{"formula": "(0001) surface of InN, hydrogen-terminated away from the reaction site", "case": "reaction SiH3* + H* → SiH4(g) (recombinative desorption) at two neighbouring top atoms (In-SiH3 and In-H), 75% H coverage of the top-layer atoms, lateral cell area 1.30 nm²", "xc": "rev-vdW-DF2//r2SCAN+rVV10", "remark": "r2SCAN+rVV10 missed its lab check on barriers", "overall barrier (largest rise from any state to a later one, desorption included) [eV]": 1.06}
{"formula": "hydroxylated α-Al2O3(0001), with 15.3 bridging OH per nm²", "case": "reaction OH* + H2O2 → OOH* + H2O (surface group's replacement), computational cell spanning 1.37 nm^2", "xc": "rev-vdW-DF2//r2SCAN+rVV10", "remark": "not checked against measurements; a lower path may exist; the path ends above the lowest product, and the step's own rise may be far lower; the product isn't quite the equation's", "overall barrier (largest rise from any state to a later one, desorption included) [eV]": 2.85}
{"formula": "a-SiO2 surface with an areal OH density of 4.1 × 10¹⁴ cm⁻²", "case": "reaction O-H* + O-Pd(acac)* → (O)2Pd* + Hacac (later ligand exchange; following O-H* + Pd(acac)2 → O-Pd(acac)* + Hacac; the grafted Pd is bonded to one O and one OH of the surface), computational cell spanning 1.45 nm^2", "xc": "r2SCAN+rVV10", "remark": "this method missed its lab check on barriers; may be largely strain; one patch of a glass that a learned potential made; the path ends above the lowest product, and the step's own rise may be far lower", "overall barrier (largest rise from any state to a later one, desorption included) [eV]": 3.69}
{"formula": "inward diffusion of O at the Ni-terminated δ-Ni2Si(100) surface", "case": "axes b < a < c, the most weakly bound atom of an adsorbed layer of 9.6 O atoms/nm² (5 per cell), with the others left on the surface, from its most stable site on the surface to that up to 2.15 Å deep", "xc": "r2SCAN+rVV10 on rescaled rev-vdW-DF2 geometries", "remark": "not checked against measurements; metastable, as a structure with another adatom moved lies lower; magnetic, but relaxed without spin; the highest saddle may be that of a move along the surface; the saddle leads to a state with another adatom moved", "overall barrier (without zero-point energy) [eV]": 0.56}
{"formula": "F diffusion away from the bulk at the Sc-terminated ScSi(010) surface", "case": "c < a < b setting, F coverage 1.7 nm⁻², lowest-energy subsurface site (depth ≤ 2.15 Å) → lowest-energy surface site", "xc": "rev-vdW-DF2", "remark": "not checked against measurements; run without spin, though it may be magnetic; metastable, as a structure with a displaced host atom lies lower; a lower minimum on the inner side makes the barrier from there higher; the saddle leads to a state with a displaced host atom", "overall barrier (without zero-point energy) [eV]": 0.23, "zero-point correction to the barrier [eV]": -0.01, "rate prefactor (300 °C) [s⁻¹]": 5.6e+12}
{"formula": "outward diffusion of O at the Mo/Si-terminated tetragonal MoSi2(110) surface", "case": "the most weakly bound atom of an adsorbed layer of 5.6 O atoms/nm² (3 per cell), with the others left on the surface, from its most stable site 2.15 to 4.3 Å deep to that up to 2.15 Å deep", "xc": "RPBE on rescaled rev-vdW-DF2 geometries", "remark": "not checked against measurements", "overall barrier (without zero-point energy) [eV]": 0.79}
{"formula": "dimerized Si0.5Ge0.5(100)-(2×1) with all dimer atoms singly capped by hydrogen", "case": "etch step (*Ge)2(*SiH)Ge• + Cl2(g) → (*Ge)2(*SiH)GeCl + Cl(g) (the dangling bond taking Cl from Cl2), lateral cell size: 1.22 nm²", "xc": "HSE06-D3(BJ)//r2SCAN+rVV10 with a ωB97M-V cluster correction", "remark": "r2SCAN+rVV10 missed its lab check on barriers; no saddle was found; one random arrangement of the alloy; other bonds change too; semilocal DFT tends to lower or remove radicals' barriers; the barrier from the intact adsorbed state is unknown", "overall barrier (largest rise from any state to a later one, desorption included) [eV]": 1.60}
{"formula": "β-ZrF4(100) with one added ZrF4 unit", "case": "ligand transfer F* + SiCl4 → Cl* + SiFCl3, which hands Cl to the added Zr atom (originally bonded to 6 F; already with 2 Cl in place of as many F), 1.54 nm² cell", "xc": "rev-vdW-DF2//r2SCAN+rVV10", "remark": "r2SCAN+rVV10 missed its lab check on barriers; the product has a lower form", "overall barrier (largest rise from any state to a later one, desorption included) [eV]": 0.82}
{"formula": "outward diffusion of O at the Al/Co-terminated CoAl(110) surface", "case": "the most weakly bound atom of an adsorbed layer of 4.4 O atoms/nm² (3 per cell), with the others left on the surface, from its most stable site up to 2.15 Å deep to that on the surface", "xc": "rev-vdW-DF2", "remark": "not checked against measurements; a lower route may have been missed; the saddle leads to a state with another adatom moved", "overall barrier (without zero-point energy) [eV]": 0.55, "zero-point correction to the barrier [eV]": -0.01, "rate prefactor (300 °C) [s⁻¹]": 5.2e+12}
{"formula": "(10-14) MgCl2", "case": "ligand transfer Cl* + Hacnac → acnac* + HCl (acnac = 4-iminopent-2-en-2-olate), which hands acnac to a top Mg atom (originally bonded to 5 Cl), in-plane supercell area: 1.56 nm2", "xc": "RPBE//r2SCAN+rVV10", "remark": "r2SCAN+rVV10 missed its lab check on barriers; the product has a lower form", "overall barrier (largest rise from any state to a later one, desorption included) [eV]": 1.75}
{"formula": "GaF3(01-12) at its fivefold site", "case": "ligand transfer F* + Ga(CH3)3 → CH3* + GaF(CH3)2, which hands CH3 to a top Ga atom (originally bonded to 5 F), 2.01 nm² cell", "xc": "RPBE//r2SCAN+rVV10", "remark": "r2SCAN+rVV10 missed its lab check on barriers; a more strongly bound state lies off this path; no saddle was found", "overall barrier (largest rise from any state to a later one, desorption included) [eV]": 1.03}
{"formula": "4H-SiC(0001), with one H on each top Si atom", "case": "etch step (*C)3Si• + XeF2(g) → (*C)3SiF + XeF(g) (the dangling bond taking F from XeF2), 0.98 nm² cell", "xc": "rev-vdW-DF2//r2SCAN+rVV10", "remark": "r2SCAN+rVV10 missed its lab check on barriers; no saddle was found; on the hexagonally stacked one of this polytype's two terraces; semilocal DFT tends to lower or remove radicals' barriers", "overall barrier (largest rise from any state to a later one, desorption included) [eV]": 0.13}
{"formula": "diffusion of subsurface C toward the stepped Rh(211) surface", "case": "1.4 C atoms/nm², from the most stable subsurface site within 2.15 Å of the surface to the most stable surface site", "xc": "rev-vdW-DF2", "remark": "this method missed its lab check", "overall barrier (without zero-point energy) [eV]": 0.85, "zero-point correction to the barrier [eV]": -0.01, "rate prefactor (300 °C) [s⁻¹]": 7e+12}
{"formula": "F penetration into Ti5Si3(0001) (Si/Ti termination)", "case": "F coverage 2.1 atoms/nm², from the most stable surface site to the most stable subsurface site up to 2.15 Å deep", "xc": "r2SCAN+rVV10 on rescaled rev-vdW-DF2 geometries", "remark": "not checked against measurements; the slab may have a lower magnetic state; not fully relaxed", "overall barrier (without zero-point energy) [eV]": 2.01}
{"formula": "inward diffusion of O at the N-terminated ε-TaN(10-11) surface", "case": "the most weakly bound atom of an adsorbed layer of 4.8 O atoms/nm² (4 per cell), with the others left on the surface, from its most stable site on the surface to that up to 2.15 Å deep", "xc": "rev-vdW-DF2", "remark": "not checked against measurements; the saddle leads to a state with a displaced host atom; the saddle leads to a state with another adatom moved", "overall barrier (without zero-point energy) [eV]": 3.26, "zero-point correction to the barrier [eV]": -0.02, "rate prefactor (300 °C) [s⁻¹]": 6.8e+12}
{"formula": "outward migration of hydrogen at the Si/Ti-terminated (210) surface of TiSi", "case": "axes b < c < a, the most weakly bound atom of an adsorbed layer of 10.3 H atoms/nm² (10 per cell), with the others left on the surface, from its most stable site 2.15 to 4.3 Å deep to that up to 2.15 Å deep", "xc": "r2SCAN+rVV10 on rescaled rev-vdW-DF2 geometries", "remark": "not checked against measurements; the saddle leads to a state with another adatom moved", "overall barrier (without zero-point energy) [eV]": 0.77}
{"formula": "H diffusion into the stepped Ir(211) surface", "case": "H overlayer of areal density 15.1 nm⁻² (11 atoms per cell), most weakly held atom penetrating from its optimal site on the surface to its optimal site no more than 2.15 Å beneath it, remainder left adsorbed", "xc": "RPBE on rescaled rev-vdW-DF2 geometries", "remark": "not checked against measurements; a lower route may have been missed", "overall barrier (without zero-point energy) [eV]": 1.25}
{"formula": "phosphorus in-diffusion at Pt(111)", "case": "P coverage 2.1 atoms/nm², from the most stable surface site to the most stable subsurface site up to 2.15 Å deep", "xc": "r2SCAN+rVV10 on rescaled rev-vdW-DF2 geometries", "remark": "not checked against measurements; the highest saddle may be that of a move along the surface", "overall barrier (without zero-point energy) [eV]": 1.47}
{"formula": "β-Si3N4(0001) surface with 6.0 NH2 and 6.0 NH groups per nm²", "case": "etch step (*N)2(*NH)SiF + HF(g) + H2O(g) → (*N)(*NH)SiF2 + *NH + H2O(g) (HF breaking the Si-N back bond (to *N), with H2O as the proton's relay), in-plane supercell area: 1.50 nm2", "xc": "RPBE//r2SCAN+rVV10", "remark": "r2SCAN+rVV10 missed its lab check on barriers; a barrierless path may exist; a better way to the gas may need less; a higher saddle may lie on the way; the saddle covers only a later part of the step", "overall barrier (largest rise from any state to a later one, desorption included) [eV]": 1.47}
{"formula": "sphalerite-type ZnS(110) with one H2S per topmost Zn, of which one third are split into SH and H", "case": "etch step *Zn + *SH + HF(g) + HF(g) → *Zn-F + HF(g) + H2S(g) (HF turning SH into H2S, with a second HF as the proton's relay), in-plane supercell area: 1.22 nm2", "xc": "ωB97M-V//r2SCAN+rVV10", "remark": "not checked against measurements; a better way to the gas may need less; a lower path may exist; other bonds change too; the products lie above the transition state; the reference surface relaxed to a lower form; the saddle covers only part of the step", "overall barrier (largest rise from any state to a later one, desorption included) [eV]": 1.78}
{"formula": "F penetration into CoSi2(110) (Co/Si termination)", "case": "F overlayer of areal density 4.9 nm⁻² (4 atoms per cell), most weakly held atom penetrating from its optimal site on the surface to its optimal site no more than 2.15 Å beneath it, remainder left adsorbed", "xc": "r2SCAN+rVV10 on rescaled rev-vdW-DF2 geometries", "remark": "not checked against measurements", "overall barrier (without zero-point energy) [eV]": 4.33}
{"formula": "near-surface H diffusion into the Si-terminated Mo3Si(110) slab", "case": "H overlayer of areal density 10.3 nm⁻² (7 atoms per cell), most weakly held atom penetrating from its optimal site on the surface to its optimal site no more than 2.15 Å beneath it, remainder left adsorbed", "xc": "r2SCAN+rVV10 on rescaled rev-vdW-DF2 geometries", "remark": "not checked against measurements; a lower route may have been missed", "overall barrier (without zero-point energy) [eV]": 1.11}
{"formula": "outward migration of oxygen at the Al/Ru-terminated (110) surface of RuAl", "case": "O coverage 5.3 atoms/nm² (4 per cell), most weakly bound atom moving from its most stable subsurface site (depth ≤ 2.15 Å) to its most stable surface site, the rest staying adsorbed", "xc": "r2SCAN+rVV10 on rescaled rev-vdW-DF2 geometries", "remark": "not checked against measurements; the slab may have a lower magnetic state", "overall barrier (without zero-point energy) [eV]": 0.14}
{"formula": "Ru(0001) with a terrace I density of 4.0 per nm²", "case": "etch step *RuI + *I → RuI2(g) (the Ru is an adatom, and takes I from the terrace), in-plane supercell area: 1.01 nm2", "xc": "RPBE//r2SCAN+rVV10", "remark": "not checked against measurements; its electronic state is in doubt; the open-shell product is less sure", "overall barrier (largest rise from any state to a later one, desorption included) [eV]": 3.75}
{"formula": "Ta(110) with a terrace F density of 7.3 per nm²", "case": "etch step *TaF2 + *F → TaF3(g) (the Ta is an adatom, and takes F from the terrace), in-plane supercell area: 1.23 nm2", "xc": "r2SCAN+rVV10", "remark": "not checked against measurements; a structure isn't fully relaxed", "overall barrier (largest rise from any state to a later one, desorption included) [eV]": 4.30}
{"formula": "hexagonal La2O3(0001) hydroxylated to 10.0 OH/nm²", "case": "reaction O-H* + O-Ta(NtBu)(NEt2)2* → (O)2Ta(NtBu)(NEt2)* + HNEt2 (later ligand exchange; following O-H* + Ta(NtBu)(NEt2)3 → O-Ta(NtBu)(NEt2)2* + HNEt2; the grafted Ta is bonded to one O and one OH of the surface), 1.20 nm² simulation cell", "xc": "ωB97M-V//r2SCAN+rVV10", "remark": "r2SCAN+rVV10 missed its lab check on barriers; may be largely strain; other bonds change too; the path ends above the lowest product, and the step's own rise may be far lower", "overall barrier (largest rise from any state to a later one, desorption included) [eV]": 1.38}
{"formula": "hydroxylated β-Ga2O3 substrate, (010) face, OH site density 5.8 nm^-2 (terminal) and 5.8 nm^-2 (bridging)", "case": "reaction O-H* + Hf(NEtMe)4 → O-Hf(NEtMe)3* + HNEtMe (first ligand exchange), 1.37 nm² simulation cell", "xc": "rev-vdW-DF2//r2SCAN+rVV10", "remark": "r2SCAN+rVV10 missed its lab check on barriers; a barrierless path may exist; a lower path may exist; the path ends above the lowest product, and the step's own rise may be far lower", "overall barrier (largest rise from any state to a later one, desorption included) [eV]": 0.74}
{"formula": "bare amorphous HfO2", "case": "etch step *Hf + *OH + HCl(g) → *Hf-Cl + H2O(g) (HCl turning OH into H2O; once the site has reacted with 1 HCl), 1.19 nm² cell", "xc": "r2SCAN+rVV10", "remark": "not checked against measurements; a barrierless path may exist; a higher saddle may lie on the way; one patch of a glass that a learned potential made", "overall barrier (largest rise from any state to a later one, desorption included) [eV]": 0.64}
{"formula": "LiF(100)", "case": "ligand transfer F* + BF2Cl → Cl* + BF3, which hands Cl to a top Li atom (originally bonded to 5 F), 1.18 nm² cell", "xc": "HSE06-D3(BJ)//r2SCAN+rVV10", "remark": "r2SCAN+rVV10 missed its lab check on barriers; a lower path may exist; the product has a lower form; the saddle may be that of another motion", "overall barrier (largest rise from any state to a later one, desorption included) [eV]": 2.20}
{"formula": "fluorine-passivated wurtzite ZnO(10-10) with 11.9 fluorine atoms per nm²", "case": "ligand transfer F* + GeCl4 → Cl* + GeFCl3, which hands Cl to a top Zn atom (originally bonded to 4 F and 1 O), in-plane supercell area: 1.34 nm2", "xc": "rev-vdW-DF2//r2SCAN+rVV10", "remark": "r2SCAN+rVV10 missed its lab check on barriers; a more strongly bound state lies off this path; the surface is metastable, as it has a lower form", "overall barrier (largest rise from any state to a later one, desorption included) [eV]": 0.50}
{"formula": "fluorinated (111) surface of cubic bixbyite In2O3, 3.4 F atoms/nm²", "case": "ligand transfer F* + AlCl(CH3)2 → CH3* + AlFCl(CH3), which hands CH3 to a top In atom (originally bonded to 3 O and 3 F; already with 2 CH3 in place of as many F; already 2.7 Å from its original site), in-plane supercell area: 1.78 nm2", "xc": "r2SCAN+rVV10", "remark": "this method missed its lab check on barriers; other bonds change too; the barrier may be largely the molecule's release from another site; the reagent may bind far more strongly at the surface's O", "overall barrier (largest rise from any state to a later one, desorption included) [eV]": 2.47}
{"formula": "Ni(111) with 1.2 F per nm² on its terrace", "case": "etch step *Ni + *F → NiF(g) (the Ni is an adatom, and takes F from the terrace), 0.83 nm² cell", "xc": "r2SCAN+rVV10", "remark": "not checked against measurements; a higher saddle may lie on the way; the open-shell product is less sure", "overall barrier (largest rise from any state to a later one, desorption included) [eV]": 3.56}